Computed values

Within r2SCAN+rVV10, one Ga atom on a free-standing trigonal-prismatic (1H) WSe2 monolayer lacking one Se atom in the upper face and the Se atom directly beneath it (remark: not checked against measurements) is found to have a penetration barrier through the sheet from the landing site of 2.23 eV.

Within r2SCAN+rVV10, one Re atom on a free-standing 1H-MoS2 sheet missing one complete MoS_6 trigonal prism (remark: not checked against measurements; the empty opening is metastable; a trap on the path costs more to leave; leaving the opening costs more) is found to have a penetration barrier through the sheet from the landing site of 0.43 eV.

Within r2SCAN+rVV10, one Na atom on free-standing monolayer 1H-MoS2 with a 21.8° tilt boundary of pentagons and heptagons, with Mo-Mo bonds (remark: not checked against measurements) is found to have a penetration barrier through the sheet from the landing site of 4.71 eV.

single rhenium adatom on an unsupported perfect monolayer of h-BN was studied in r2SCAN+rVV10 (remark: not checked against measurements; assumes that the spin changes freely), where its penetration barrier through the sheet from the landing site equals 4.76 eV.

single Mo adatom on a free-standing pristine 1T-PtS2 monolayer was studied in rev-vdW-DF2 on r2SCAN+rVV10 geometries (remark: not checked against measurements; a trap on the path costs more to leave; this method shows no barrier at that structure), where its penetration barrier through the sheet from the landing site equals -0.01 eV.

Within RPBE on r2SCAN+rVV10 geometries, one Sb atom on suspended single-layer 1H-WSe2 with two adjacent Se2 double vacancies, each an empty column (remark: not checked against measurements; leaving the opening costs more) is found to have a penetration barrier through the sheet from the landing site of 2.11 eV.

Within r2SCAN+rVV10, isolated Ir atom on defective free-standing ML 1T-SnS2 (one V_S, upper S sublayer) (remark: not checked against measurements; from below, a trap on the path costs more to leave) is found to have a top-to-bottom penetration barrier (Eb) from the as-landed adsorbed state of 1.74 eV and a permeation barrier through the sheet from the lower side, relative to the adsorption site where the atom lands of 1.93 eV.

Within HSE06+rVV10 on r2SCAN+rVV10 geometries, single Ni atom on S-deficient freestanding monolayer 1T-ZrS2, with a closest pair of S atoms removed from the top and bottom surfaces (remark: not checked against measurements; the empty opening is metastable) is found to have a penetration barrier through the sheet from the landing site of 1.52 eV.

one Ru atom on a free-standing 1H-MoSe2 sheet missing one complete MoSe_6 trigonal prism was studied in r2SCAN+rVV10 (remark: not checked against measurements; the empty opening is metastable; a trap on the path costs more to leave; leaving the opening costs more), where its penetration barrier through the sheet from the landing site equals 0.51 eV.

one Zn atom on free-standing monolayer GaS with one S vacancy in the upper face was studied in HSE06+rVV10 on r2SCAN+rVV10 geometries (remark: not checked against measurements; a trap on the path costs more to leave), where its top-to-bottom penetration barrier (Eb) from the as-landed adsorbed state equals 1.56 eV and its permeation barrier through the sheet from the lower side, relative to the adsorption site where the atom lands equals 1.42 eV.

Within r2SCAN+rVV10, a lone Ir atom on free-standing graphene with a single C vacancy, strained by +4% biaxially (remark: not checked against measurements; leaving the opening costs more) is found to have a penetration barrier through the sheet from the landing site of 1.64 eV.

one Sc atom on free-standing monolayer 1T-ZrS2 with one S vacancy in the upper face was studied in RPBE on r2SCAN+rVV10 geometries (remark: not checked against measurements; may not be converged; a trap on the path costs more to leave), where its top-to-bottom penetration barrier (Eb) from the as-landed adsorbed state equals 1.20 eV and its permeation barrier through the sheet from the lower side, relative to the adsorption site where the atom lands equals 1.48 eV.

a lone Mg atom on free-standing defective graphene with a two-atom vacancy was studied in RPBE on r2SCAN+rVV10 geometries (remark: not checked against measurements; a trap on the path costs more to leave; leaving the opening costs more), where its penetration barrier through the sheet from the landing site equals 0.32 eV.

Within rev-vdW-DF2 on r2SCAN+rVV10 geometries, one Mg atom on suspended single-layer 1H-WSe2 with a vacancy cluster of one W plus three nearest-neighbour Se atoms, cut from the top face (remark: not checked against measurements; leaving the opening costs more) is found to have a top-to-bottom penetration barrier (Eb) from the as-landed adsorbed state of 0.40 eV and a permeation barrier through the sheet from the lower side, relative to the adsorption site where the atom lands of 0.05 eV.

single Sc atom on suspended single-layer GaS with one V_S in the top face was studied in RPBE on r2SCAN+rVV10 geometries (remark: not checked against measurements; a trap on the path costs more to leave; from below, a trap on the path costs more to leave; leaving the opening costs more), where its top-to-bottom penetration barrier (Eb) from the as-landed adsorbed state equals 1.50 eV and its permeation barrier through the sheet from the lower side, relative to the adsorption site where the atom lands equals 0.83 eV.

single Y adatom on a free-standing pristine 1T-SnS2 monolayer was studied in HSE06+rVV10 on r2SCAN+rVV10 geometries (remark: not checked against measurements; a lower path may be missing; a trap on the path costs more to leave), where its penetration barrier through the sheet from the landing site equals 2.05 eV.